Simulation summary

[r2SCAN+rVV10] SiO2(101) (α-cristobalite, 4.9 single silanols/nm²), reaction O-Nb(OEt)4* + H2O → O-Nb(OH)(OEt)3* + EtOH (co-reactant's ligand exchange; following O-H* + Nb(OEt)5 → O-Nb(OEt)4* + EtOH; the grafted Nb is bonded to one O and one OH of the surface), 1.63 nm² surface cell (remark: this method missed its lab check on barriers): activation barrier (from the adsorbed state) = 0.26 eV, transition-state energy (relative to the separated reactants) = -0.61 eV, reverse barrier (from the adsorbed products) = 0.18 eV
[RPBE//r2SCAN+rVV10] Si(100)-(2×1), with one H on each dimer atom, reaction Si-H* + SiH2Me2 → Si-SiHMe2* + H2 (ligand exchange on a hydrogen-ended surface), 1.18 nm² cell (remark: not checked against measurements): activation barrier (from the adsorbed state) = 2.40 eV, transition-state energy (relative to the separated reactants) = 2.63 eV, reverse barrier (from the adsorbed products) = 2.47 eV, overall barrier (largest rise from any state to a later one, desorption included) = 2.63 eV
[HSE06-D3(BJ)//r2SCAN+rVV10 with a ωB97M-V cluster correction] β-Si3N4(0001) terminated with 6.0 NH2 and 6.0 NH groups per nm², reaction N-H* + SiH3Cl → N-SiH3* + HCl (first ligand exchange), 1.50 nm² surface cell (remark: r2SCAN+rVV10 missed its lab check on barriers): activation barrier (largest rise from a minimum to a saddle) = 0.64 eV, transition-state energy (relative to the separated reactants) = 0.09 eV, reverse barrier (from an intermediate) = 0.41 eV, overall barrier (largest rise from any state to a later one, desorption included) = 0.66 eV
[RPBE//r2SCAN+rVV10] α-Al2O3(0001) hydroxylated to 15.3 bridging OH/nm², reaction O-AlMeCl* + H2O2 → O-AlCl(OMe)* + H2O (oxidant's insertion; following O-H* + AlMe2Cl → O-AlMeCl* + CH4; the grafted Al is bonded to one O and two OH of the surface), 1.37 nm² surface cell (remark: not checked against measurements; a structure isn't fully relaxed): activation barrier (from the adsorbed state) = 0.47 eV, transition-state energy (relative to the separated reactants) = 0.39 eV, reverse barrier (from the adsorbed products) = 4.44 eV
[r2SCAN+rVV10] Ge(001)-2x1:H, reaction Si3H8(g) + H* → Si2H5* + SiH4(g) (exchange with a surface group; the molecule's Si atom gives one of its own H atoms to the leaving group, and takes the surface's) at a surface Ge atom, surface cell area 2.56 nm² (remark: not checked against measurements): activation barrier (from the adsorbed state) = 1.85 eV, transition-state energy (relative to the separated reactants) = 1.40 eV, reverse barrier (from the adsorbed products) = 2.09 eV, overall barrier (largest rise from any state to a later one, desorption included) = 1.85 eV
[ωB97M-V//r2SCAN+rVV10] MgCl2(10-14), ligand transfer Cl* + Ga(CH3)3 → CH3* + GaCl(CH3)2, which hands CH3 to a top Mg atom (originally bonded to 5 Cl), 1.56 nm² cell (remark: r2SCAN+rVV10 missed its lab check on barriers; no saddle was found): activation barrier (from the adsorbed state) = 2.00 eV, overall barrier (largest rise from any state to a later one, desorption included) = 2.00 eV
[PBE0-D3(BJ) on r2SCAN+rVV10 geometries] glassy Nb2O5, reaction Nb-O + H2S → Nb-SH + H-O of one molecule with one Nb-O bond, one representative site, d(Nb–O) = 2.01 Å, ∠Nb–O–Nb = 141°, attacked Nb bound to 5 O, leaving O to 2 Nb (remark: barely checked against measurements; a learned potential made the glass; other bonds change too; probably about 0.2 eV too low, to judge by coupled cluster on molecules; the search is unsure in glasses with a metal; includes the molecule's move from another atom, where it may react more easily; the attacked bond doesn't fully break): activation barrier (from the molecule's lowest state beside the bond) = 1.06 eV
[HSE06-D3(BJ)//r2SCAN+rVV10] Si0.5Ge0.5(100)-(2×1) slab with every dimer atom bonded to a single Cl, etch step (*Si)SiCl3 + Cl(g) → *Si• + SiCl4(g) (Cl• breaking the last Si-Si back bond; once the site has reacted with 2 Cl2), initial coordination shell of one Si at the site: 3 Cl at 2.05, 2.06 and 2.06 Å, 1 Si at 2.46 Å, supercell area 1.22 nm² (remark: this method missed its lab check on barriers; includes the strain of a crowded layer; one random arrangement of the alloy; semilocal DFT tends to lower or remove radicals' barriers): activation barrier (from the adsorbed state) = 0.55 eV, reverse barrier (from the adsorbed products) = 4.37 eV
[rev-vdW-DF2 on r2SCAN+rVV10 geometries] glassy GeSe, reaction Ge-Ge + H2O → Ge-OH + H-Ge of one molecule with one Ge-Ge bond, at one representative 2.56 Å bond, attacked Ge coordinated to 1 Se and 2 Ge, leaving Ge coordinated to 1 Se and 3 Ge at 98°, 128° and 132° to that bond (remark: barely checked against measurements; a learned potential made the glass; other bonds change too; probably about 0.2 eV too low, to judge by coupled cluster on molecules; includes the molecule's move from another atom, where it may react more easily; the attacked bond doesn't fully break): activation barrier (from the molecule's lowest state beside the bond) = 1.77 eV
[HSE06-D3(BJ)//r2SCAN+rVV10] otherwise clean AlN(10-10) surface, reaction H* + H* → H2(g) (recombinative desorption) at two top atoms that face each other across a trough (Al-H and N-H), surface cell area 1.23 nm² (remark: r2SCAN+rVV10 missed its lab check on barriers): activation barrier = 1.18 eV, reverse barrier (from the adsorbed products) = 0.03 eV, overall barrier (largest rise from any state to a later one, desorption included) = 1.47 eV
[HSE06-D3(BJ)//r2SCAN+rVV10] hydroxylated bixbyite In2O3(111), with 3.4 bridging OH per nm², reaction O-InMe2* + N2O → O-InMe(OMe)* + N2 (oxidant's insertion; following O-H* + InMe3 → O-InMe2* + CH4; the grafted In is bonded to one O and one OH of the surface), 1.78 nm² surface cell (remark: not checked against measurements): activation barrier (from the adsorbed state) = 2.43 eV, transition-state energy (relative to the separated reactants) = 2.07 eV, reverse barrier (from the adsorbed products) = 4.88 eV, overall barrier (largest rise from any state to a later one, desorption included) = 2.43 eV
[RPBE//r2SCAN+rVV10] otherwise clean InN(10-10), reaction In(CH3)3(g) + NH2* → NH(In(CH3)2)* + CH4(g) (exchange with a surface group; the two bonds swap partners) at a surface In atom, a neighbouring N bears H, 1.61 nm² cell (remark: not checked against measurements; other bonds change too; the surface rearranged as it relaxed): activation barrier (from the start of the path) = 1.63 eV, transition-state energy (relative to the separated reactants) = 0.77 eV, reverse barrier (from the adsorbed products) = 1.56 eV
[rev-vdW-DF2//r2SCAN+rVV10] RuAl(110) with 9.0 F per nm² on its terrace, etch step *RuF3 + *F → RuF4(g) (the Ru is an adatom, and takes F from the terrace), surface unit cell of 1.00 nm² (remark: not checked against measurements; a structure isn't fully relaxed; includes a rearrangement of the surface; its electronic state is in doubt; other bonds change too; r2SCAN+rVV10's magnetism here may be an artefact; the saddle may be that of another motion): activation barrier (from the start of the path) = 1.81 eV
[rev-vdW-DF2 on r2SCAN+rVV10 geometries] glassy Hf2Si2O5N2, reaction Hf-O + H2 → Hf-H + H-O of one molecule with one Hf-O bond, for the bond with the lowest-energy transition state found (remark: barely checked against measurements; a learned potential made the glass; probably about 0.2 eV too low, to judge by coupled cluster on molecules; the search is unsure in glasses with a metal; the attacked bond doesn't fully break; a higher saddle may lie on the way): activation barrier (from the molecule's lowest state beside the bond) = 0.94 eV
[rev-vdW-DF2//r2SCAN+rVV10] hydroxylated anatase TiO2(001), with 4.7 terminal OH per nm², reaction O-H* + O-Ti(OEt)3* → (O)2Ti(OEt)2* + EtOH (later ligand exchange; following O-H* + Ti(OEt)4 → O-Ti(OEt)3* + EtOH; the grafted Ti is bonded to one O and one OH of the surface), 1.28 nm² cell (remark: r2SCAN+rVV10 missed its lab check on barriers; a higher saddle may lie on the way; a lower path may exist): activation barrier = 0.66 eV, reverse barrier (from the adsorbed products) = 0.38 eV, overall barrier (largest rise from any state to a later one, desorption included) = 0.84 eV
[r2SCAN+rVV10] bare Cu(111), reaction Br* + H* → HBr (ligand's removal by adsorbed hydrogen; following HBr → Br* + H*), 0.88 nm² cell (remark: not checked against measurements; no saddle was found): activation barrier = 1.99 eV
[RPBE//r2SCAN+rVV10] OH-covered a-InGaZnO4 with 6.9 OH sites per nm², reaction O-H* + HfCp(NMe2)3 → O-Hf(C5H5)(NMe2)2* + HNMe2 (first ligand exchange), 1.16 nm² surface cell (remark: r2SCAN+rVV10 missed its lab check on barriers; a barrierless path may exist; a higher saddle may lie on the way; one patch of a glass that a learned potential made): activation barrier (from the adsorbed state) = 1.15 eV, transition-state energy (relative to the separated reactants) = 1.46 eV, reverse barrier (from the adsorbed products) = 1.17 eV, overall barrier (largest rise from any state to a later one, desorption included) = 1.46 eV
[RPBE//r2SCAN+rVV10] bare rutile SnO2(110), ligand transfer O* + COCl2 → O-COCl* + Cl*, which hands Cl to a top Sn atom (originally bonded to 5 O), 1.29 nm² cell (remark: not checked against measurements; sensitive to the slab's thickness): activation barrier (from the start of the path) = 0.39 eV, transition-state energy (relative to the separated reactants) = 0.40 eV, reverse barrier = 1.80 eV
[HSE06-D3(BJ)//r2SCAN+rVV10] LaF3(0001) slab, ligand transfer F* + BBr3 → Br* + BFBr2, which hands Br to a top La atom (originally bonded to 9 F), surface unit cell of 1.33 nm² (remark: r2SCAN+rVV10 missed its lab check on barriers; a lower path may exist): activation barrier (from the adsorbed state) = 0.63 eV, transition-state energy (relative to the separated reactants) = -0.99 eV, reverse barrier (from the adsorbed products) = 1.42 eV
[r2SCAN+rVV10] bare (001) surface of monoclinic ZrO2, etch step *ZrF3 + HF(g) → *ZrF3-F + H (on 1 F) (HF splitting its H-F bond; once the site has reacted with 3 HF), 1.07 nm² supercell (remark: not checked against measurements; the surface is metastable, as it has a lower form): activation barrier (from the adsorbed state) = 0.63 eV, transition-state energy (relative to the separated reactants) = -0.04 eV
[r2SCAN+rVV10] β-Ga2O3(010), bare, reaction TiCl4 → TiCl3* + Cl* (dissociative adsorption), surface cell area 1.37 nm² (remark: this method missed its lab check on barriers; a higher saddle may lie on the way; a lower path may exist; other bonds change too; the saddle covers only a later part of the step): activation barrier (from the start of the path) = 0.02 eV, transition-state energy (relative to the separated reactants) = -3.38 eV
[HSE06-D3(BJ)//r2SCAN+rVV10] bare 4H-SiC(11-20), etch step Cl2(g) → 2 Cl (each on 1 Si) (Cl2 breaking its Cl-Cl bond), surface unit cell of 1.07 nm² (remark: not checked against measurements; a spin crossing wasn't calculated; the path was followed in a higher electronic state; the saddle may be that of another motion): activation barrier (from the adsorbed state) = 0.06 eV, transition-state energy (relative to the separated reactants) = -0.54 eV, reverse barrier = 3.73 eV
[RPBE//r2SCAN+rVV10] otherwise clean AlSb(110), reaction AsH2C(CH3)3(g) + CH3* → AsHC(CH3)3* + CH4(g) (exchange with a surface group; the molecule's H atom bonds to the surface group's C atom, and the rest of the molecule stays on the surface) at a surface Al atom, a neighbouring Sb bears H, 1.61 nm² cell (remark: not checked against measurements): activation barrier (from the adsorbed state) = 1.25 eV, transition-state energy (relative to the separated reactants) = 0.94 eV, reverse barrier (from the adsorbed products) = 1.27 eV
[r2SCAN+rVV10] glassy Si2N2O, reaction Si-N + H2S → Si-SH + H-N of one molecule with one Si-N bond, for the bond with the lowest-energy transition state found (remark: barely checked against measurements; a learned potential made the glass; probably about 0.2 eV too low, to judge by coupled cluster on molecules; the attacked bond doesn't fully break): activation barrier (from the molecule's lowest state beside the bond) = 0.86 eV